Computed values

* ordered Mg0.5Zn0.5Ga2O4 in F-43m, neutral vacant gallium site, 28-atom cell, from the pure elements: GGA-PBE formation energy E_f 8.73 eV